optB86b-vdW run on tetragonal CrPt intermetallic [#123] finished: electronic density of states near the Fermi level (within about 0.4 eV) = 1.198 states/eV per atom, degree of spin polarisation around EF = 24.90 %, largest local magnetic moment (spin contribution) = 0.763 Bohr magnetons [experiment: CrPt (CuAuI type, P4/mmm): ordered moment 2.24 μB (for Cr, 300 K, atomically ordered)]
MS-PBEl run on BaSrCu6Si2 [P-4m2], 1 + 1 superlattice finished: electronic density of states near the Fermi level (within about 0.4 eV) = 0.413 states/eV per atom
DFT (PBEsol) run on tetragonal Th₂CuAgAs₂O₂ [#115] finished: electronic density of states near the Fermi level (within about 0.4 eV) = 0.047 states/eV per atom
DFT (PBEsol) run on tetragonal PtRhCo₈ intermetallic [#83], (1,1) superlattice finished: electronic density of states near the Fermi level (within about 0.4 eV) = 1.242 states/eV per atom, degree of spin polarisation around EF = -45.87 %, largest local magnetic moment (spin contribution) = 1.693 Bohr magnetons
DFT (PBEsol) run on monoclinic Fe₃CuBi₂Sb₂Te₄ [#6], (1,1) superlattice (remark: not the ground state) finished: electronic density of states near the Fermi level (within about 0.4 eV) = 0.884 states/eV per atom, degree of spin polarisation around EF = -57.85 %, largest local magnetic moment (spin contribution) = 2.441 Bohr magnetons
r²SCAN+SOC run on orthorhombic LaCuHg₂ intermetallic [#63] finished: electronic density of states near the Fermi level (within about 0.4 eV) = 0.607 states/eV per atom
vdW-DF-cx run on Ir4Co3Ni3 [P4/mmm], 1 + 1 superlattice finished: electronic density of states near the Fermi level (within about 0.4 eV) = 1.447 states/eV per atom, degree of spin polarisation around EF = -12.50 %, largest local magnetic moment (spin contribution) = 1.412 Bohr magnetons
v2-sregTM run on cubic TiFe₄Zn intermetallic [#216] (remark: doubtful) finished: electronic density of states near the Fermi level (within about 0.4 eV) = 0.687 states/eV per atom, degree of spin polarisation around EF = -7.54 %, largest local magnetic moment (spin contribution) = 1.681 Bohr magnetons
HSE06 hybrid DFT run on tetragonal Ca₂LiCdGa₆ intermetallic [#115], (2,2) superlattice finished: electronic density of states near the Fermi level (within about 0.4 eV) = 0.239 states/eV per atom
DFT-LDA run on tetragonal MnCoFe₂Al₈ intermetallic [#123], (2,2) superlattice finished: electronic density of states near the Fermi level (within about 0.4 eV) = 0.506 states/eV per atom, degree of spin polarisation around EF = -24.70 %, largest local magnetic moment (spin contribution) = 0.940 Bohr magnetons
DFT-LDA run on tetragonal Sc₄Co₃Ga intermetallic [#123] finished: electronic density of states near the Fermi level (within about 0.4 eV) = 0.600 states/eV per atom, largest local magnetic moment (spin contribution) = 0.000 Bohr magnetons
N12 run on Pd2NiPtSi2 [Pmm2], 3 + 3 superlattice finished: electronic density of states near the Fermi level (within about 0.4 eV) = 0.212 states/eV per atom
r2SCAN meta-GGA run on trigonal hafnium carbide (Hf₂C) [#164] finished: electronic density of states near the Fermi level (within about 0.4 eV) = 0.638 states/eV per atom
DFT (PBEsol) run on orthorhombic CrB (chromium monoboride) [#63] finished: electronic density of states near the Fermi level (within about 0.4 eV) = 0.685 states/eV per atom
LAK run on Ti4GeBCP [P-6m2], 2 + 2 superlattice finished: electronic density of states near the Fermi level (within about 0.4 eV) = 0.412 states/eV per atom
DFT-LDA run on tetragonal FePtNiCu intermetallic [#119] finished: electronic density of states near the Fermi level (within about 0.4 eV) = 0.672 states/eV per atom, degree of spin polarisation around EF = -31.99 %, largest local magnetic moment (spin contribution) = 2.895 Bohr magnetons